We ran SevenNet-0 (machine-learned potential) on Ti3Pt12Cu in P4/mmm and found that its second-order elastic constant C44 is 60.36 GPa, its Poisson's ratio (Voigt–Reuss–Hill average) is 0.393, its speed of sound (longitudinal, polycrystalline) is 4.149 km/s, its S-wave velocity of the polycrystalline material is 1.740 km/s and its Debye temperature from elastic wave velocities is 235.9 K.
When HfTi3O8 in Cm (biaxially strained by +2% in the (100) plane) is calculated with PBE0, the calculated Eg is 4.38 eV.